compound	symmetry	method	result
HgDy<sub>2</sub>O<sub>4</sub>	C2/m	DFT (r2SCAN)	d<sub>NN</sub>(Hg–O) 1.99 angstrom; d<sub>NN</sub>(Dy–O) 2.21 angstrom
Mg3Zr2Pt2	R-3m	DFT (r2SCAN)	d<sub>NN</sub>(Mg–Pt) 2.69 angstrom; d<sub>NN</sub>(Zr–Pt) 2.74 angstrom; d<sub>NN</sub>(Mg–Mg) 2.93 angstrom
PtRhRuTi	Pmmm	DFT (r2SCAN)	d<sub>NN</sub>(Rh–Pt) 2.70 angstrom; d<sub>NN</sub>(Ti–Ru) 2.70 angstrom
Ga<sub>13</sub>Mg<sub>3</sub>	Amm2	DFT (r2SCAN)	d<sub>NN</sub>(Ga–Ga) 2.77 angstrom; d<sub>NN</sub>(Mg–Ga) 2.87 angstrom
Ca4Ru	Ibam	r2SCAN+rVV10	d<sub>NN</sub>(Ca–Ru) 2.89 angstrom
C<sub>18</sub>H<sub>16</sub>BrFO<sub>2</sub>	P1	r2SCAN+rVV10	d<sub>NN</sub>(C–H) 1.08 angstrom; d<sub>NN</sub>(C–O) 1.21 angstrom; d<sub>NN</sub>(C–C) 1.39 angstrom; d<sub>NN</sub>(C–F) 1.41 angstrom; d<sub>NN</sub>(C–Br) 1.90 angstrom
Zn<sub>3</sub>AgMg<sub>2</sub>	Fmmm	DFT (r2SCAN)	d<sub>NN</sub>(Zn–Zn) 2.51 angstrom; d<sub>NN</sub>(Ag–Zn) 2.61 angstrom; d<sub>NN</sub>(Mg–Zn) 2.92 angstrom; d<sub>NN</sub>(Mg–Ag) 2.96 angstrom
ThRaAs<sub>2</sub>	R-3m	r2SCAN+rVV10	d<sub>NN</sub>(Th–As) 3.02 angstrom; d<sub>NN</sub>(Ra–As) 3.42 angstrom
Cu<sub>5</sub>Pt<sub>5</sub>La<sub>2</sub>	Pmmm	DFT (r2SCAN)	d<sub>NN</sub>(Cu–Cu) 2.48 angstrom; d<sub>NN</sub>(Pt–Cu) 2.55 angstrom; d<sub>NN</sub>(La–Cu) 3.01 angstrom
Au<sub>3</sub>Ni<sub>2</sub>La	P6/mmm	DFT (r2SCAN)	d<sub>NN</sub>(Ni–Au) 2.63 angstrom; d<sub>NN</sub>(La–Ni) 3.15 angstrom
CuPbRbCl<sub>4</sub>	P2<sub>1</sub>/m	r2SCAN+rVV10	d<sub>NN</sub>(Cu–Cl) 2.21 angstrom; d<sub>NN</sub>(Pb–Cl) 2.94 angstrom; d<sub>NN</sub>(Rb–Cl) 3.18 angstrom
Au<sub>4</sub>Ag<sub>2</sub>Pt	C2/m	DFT (r2SCAN)	d<sub>NN</sub>(Pt–Au) 2.75 angstrom; d<sub>NN</sub>(Ag–Ag) 2.81 angstrom
WFeNi14	P4/mmm	DFT (r2SCAN)	d<sub>NN</sub>(Ni–Ni) 2.46 angstrom; d<sub>NN</sub>(Fe–Ni) 2.49 angstrom; d<sub>NN</sub>(W–Ni) 2.49 angstrom
Co<sub>8</sub>Hf<sub>3</sub>Mg	P3m1	DFT (r2SCAN)	d<sub>NN</sub>(Co–Co) 2.38 angstrom; d<sub>NN</sub>(Hf–Co) 2.79 angstrom; d<sub>NN</sub>(Mg–Co) 2.83 angstrom
PtSrSb	P6<sub>3</sub>/mmc	r2SCAN+rVV10	d<sub>NN</sub>(Pt–Sb) 2.60 angstrom; d<sub>NN</sub>(Sr–Pt) 3.46 angstrom
SnUK<sub>2</sub>Te<sub>4</sub>	P2/m	r2SCAN+rVV10	d<sub>NN</sub>(U–Te) 3.03 angstrom; d<sub>NN</sub>(Sn–Te) 3.17 angstrom; d<sub>NN</sub>(K–Te) 3.45 angstrom
beta-MoHg<sub>2</sub>O<sub>4</sub>	P2<sub>1</sub>/c	r2SCAN+rVV10	d<sub>NN</sub>(Mo–O) 1.74 angstrom; d<sub>NN</sub>(Hg–O) 2.16 angstrom
C<sub>11</sub>H<sub>13</sub>CuNO<sub>6</sub>	P2<sub>1</sub>	r2SCAN+rVV10	d<sub>NN</sub>(H–O) 0.97 angstrom; d<sub>NN</sub>(N–H) 1.03 angstrom; d<sub>NN</sub>(H–C) 1.08 angstrom; d<sub>NN</sub>(C–O) 1.23 angstrom; d<sub>NN</sub>(C–C) 1.39 angstrom; d<sub>NN</sub>(Cu–O) 1.93 angstrom
TlGaSe<sub>2</sub>O<sub>8</sub>	C2/m	DFT (r2SCAN)	d<sub>NN</sub>(Se–O) 1.62 angstrom; d<sub>NN</sub>(Ga–O) 1.94 angstrom; d<sub>NN</sub>(Tl–O) 2.92 angstrom
Co5InAl4	P4/mmm	DFT (r2SCAN)	d<sub>NN</sub>(Co–Al) 2.45 angstrom; d<sub>NN</sub>(Co–In) 2.69 angstrom
Ca<sub>3</sub>Sr<sub>2</sub>Si<sub>7</sub>	P-62m	DFT (r2SCAN)	d<sub>NN</sub>(Si–Si) 2.38 angstrom; d<sub>NN</sub>(Ca–Si) 3.01 angstrom; d<sub>NN</sub>(Sr–Si) 3.35 angstrom
Mn<sub>3</sub>MgCu<sub>2</sub>O<sub>8</sub>	P4<sub>3</sub>32	r2SCAN+U	d<sub>NN</sub>(Mn–O) 1.90 angstrom; d<sub>NN</sub>(Cu–O) 2.00 angstrom; d<sub>NN</sub>(Mg–O) 2.08 angstrom
ZrMg<sub>3</sub>Sc<sub>2</sub>	P4/mmm	DFT (r2SCAN)	d<sub>NN</sub>(Mg–Zr) 3.07 angstrom; d<sub>NN</sub>(Sc–Mg) 3.07 angstrom
Tl<sub>3</sub>PO<sub>3</sub>S	P6<sub>3</sub>	r2SCAN+rVV10	d<sub>NN</sub>(P–O) 1.53 angstrom; d<sub>NN</sub>(P–S) 2.08 angstrom; d<sub>NN</sub>(Tl–O) 2.52 angstrom